[r2SCAN+rVV10] Cs₂F₄O₂W(0 1 0) slab [#12], d_slab = 6.1 Å: electron affinity = 2.4 eV
[DFT-HSE06] Sc2RuNi [Fm-3m], (110) surface, 6.7 Å film: density of states within about 0.2 eV of the Fermi level = 0.420 states/eV per atom
[PET-OMat-S (machine-learned potential)] ZrTaAg [P4/nmm], (100) surface, 5.1 Å film: surface energy = 1.7 J/m²
[DFT-r2SCAN] RuTa₄W(1 1 0) slab [#123], d_slab = 9.0 Å: mean distance to the nearest neighbour = 2.683 Å, distance between the film's outermost nuclei = 6.728 Å, shortest distance between two atoms = 2.560 Å
[DFT-PBEsol] Co₂Fe₅Rh [#139]: formation energy = 0.0 eV per atom
[PBEsol+U] Rb2CrCl4 [I4/mmm], (100) surface, 9.9 Å film: work function = 3.5 eV
[DFT-r2SCAN] Ba₂Pt₃Zn₆ [#157], neutral Zn interstitial (Znᵢ), calculated in a cell of 33 atoms: density of states within about 0.4 eV of the Fermi level = 0.371 states/eV per atom
[DFT-PBEsol] Hf₂N₄Sn [#63]: mean electron effective mass = 0.51 electron masses